Calculated properties

r²SCAN run on Rb2ZrF6 (space group P-3m1), Cl dopant on a F site (ClF), substituted fraction x = 1/18 finished: substitution energy E_sub = 2.38 eV
HSE run on CaPtCuGa2 (space group P4/nmm), (100) slab, 8.5 Å slab (remark: doubtful: it includes the strain energy of another functional's geometry) finished: specific surface energy = 1.05 J m⁻²
rVV10 run on 2H-SnS2 (space group P-3m1), Au dopant on a Sn site (AuSn), substituted fraction x = 1/9 finished: substitution energy E_sub = 1.86 eV
GGA-PBEsol run on A15 V3Au (space group Pm-3n), Li dopant on an Au site (Li_Au), substituted fraction x = 1/8 finished: substitution energy E_sub = 1.82 eV
GGA-PBEsol run on Hf2TaNbC4 (space group R-3m), neutral Hf monovacancy (VHf), relative to the pure elements, supercell of 32 atoms finished: E_form = 6.92 eV
DFT-LDA run on YPSe4 (space group P-1), As dopant on a Se site (AsSe) (site 1 of 4), substituted fraction x = 1/16 finished: theoretical maximum gap around the Fermi energy = 0.652 eV, theoretical ε(lowest unoccupied) − ε(highest occupied) = 0.000 eV
HSE run on PtZn3 (space group Pm-3m) finished: DOS within ~0.4 eV of EF = 0.239 states/eV per atom
r²SCAN run on Al4As3Sb (space group Cm), S substituting for As (site 4 of 4), 4.17% S finished: theoretical maximum gap around the Fermi energy = 1.417 eV, theoretical ε(lowest unoccupied) − ε(highest occupied) = 0.000 eV
r2SCAN+rVV10 run on Co5Ni2 (space group C2/m), (001) surface, 5.4 Å film (remark: doubtful: it includes the strain energy of another functional's geometry) finished: specific surface energy = 2.96 J m⁻²
r²SCAN run on Sc4CoZnGa2 (space group R-3m) finished: unit-cell edge length a = 4.666 Å, lattice constant c = 22.82 Å
r²SCAN run on Y2SiSe (space group I4_1/amd), (110) slab, 8.1 Å slab finished: work function φ = 3.69 eV
r²SCAN run on AlB2N3, O dopant on a N site (ON) in a sheet, 8.33% O substitution finished: CBM depth below vacuum = 2.01 eV
PET-MAD-S 1.6 (machine-learned potential) run on Ti3Ir2CuGaAl2 (space group Amm2), (010) slab, 18.6 Å slab finished: specific surface energy = 2.39 J m⁻²
HSE12 run on Nb4ZnSi (space group P4/mcc), (101) slab, 3.9 Å slab (remark: doubtful: it includes the strain energy of another functional's geometry) finished: specific surface energy = 2.29 J m⁻²
r²SCAN run on Ta2Co2AlSb (space group I-42d), (110) surface, 10.2 Å film finished: E_vac − E_VBM = 4.34 eV
MACE-MPA-0 (machine-learned potential) run on SrNbO3 (space group I4/mcm), neutral O interstitial, 30-atom cell, from the pure elements finished: E_form = -2.39 eV
BEEF-vdW run on Sc3Co2Pd (space group P4/mmm), (110) surface, 4.4 Å film finished: DOS within ~0.2 eV of EF = 0.936 states/eV per atom, spin polarization ratio near the Fermi energy = -18.80 %, highest spin magnetic moment among all atomic sites = 0.213 μB
DFT-LDA run on Cu3SbTe4 (space group I-42m), (100) slab, 6.0 Å slab finished: work function φ = 5.10 eV
GGA-PBEsol run on PtCoO2 (space group R-3m), Mn substituting for Co, 1 in 7 (remark: doubtful) finished: substitution energy E_sub = -0.87 eV
r²SCAN run on Hf3SnSe6Te2, Br substituting for Te (next to 3 Hf) in a sheet, 1 in 6 finished: substitution energy E_sub = -1.38 eV
r2SCAN+D3(BJ)-ATM run on Ca2AlF8 (space group C2/m), (100) slab, 13.1 Å slab finished: DOS within ~0.2 eV of EF = 0.996 states/eV per atom
HSE run on MgIn2Ga9 (space group P4/mmm), Ge dopant on an In site (GeIn), substituted fraction x = 1/8 (remark: doubtful: it includes the strain energy of another functional's geometry) finished: substitution energy E_sub = 0.35 eV
GFN1-xTB (tight binding) run on Ti3Se2 (space group I4/mmm), P substituting for Se, 1 in 10 finished: DOS within ~0.4 eV of EF = 2.790 states/eV per atom
GGA-PBEsol run on Hf2ZrCrN4 (space group Pmmm) finished: compression modulus = 265 GPa
HSE run on K2PbW2O8 (space group R-3m) finished: ρ = 5.738 g cm⁻³, nearest-neighbor distance averaged over all atoms = 1.964 Å, unit-cell edge length a = 6.120 Å, lattice constant c = 20.90 Å, avg. distance from W to its 4 NNs = 1.781 Å
vdW-DF2 run on SrSnS2 (space group P2_1/m), (001) slab, 11.8 Å slab (remark: doubtful: it includes the strain energy of another functional's geometry) finished: specific surface energy = 0.41 J m⁻²
HSE run on Ni3Ag6InSb (space group Cm) finished: theoretical band-gap energy = 0.00 eV
r2SCAN+D3(BJ)-ATM run on Pd2In3 (space group P-3m1), Y dopant on a Pd site (YPd), substituted fraction x = 1/18 finished: substitution energy E_sub = 1.97 eV
GGA-PBEsol run on AuAgIn2Te4 (space group Fmm2) finished: theoretical band-gap energy = 0.00 eV
ωB97X run on Pb4Sn3S7 (space group Cm) (remark: doubtful) finished: theoretical maximum gap around the Fermi energy = 3.934 eV, theoretical ε(lowest unoccupied) − ε(highest occupied) = 3.934 eV
r2SCAN+SOC run on YbPdTl (space group P31m) (remark: doubtful: the average over energy may be far from the value at the Fermi level itself, and can even change the other way) finished: DOS within ~0.4 eV of EF = 3.243 states/eV per atom
GGA-PBEsol run on Y2Co2Ga (space group C2/c) finished: mean atomic volume = 17.6 Å3/atom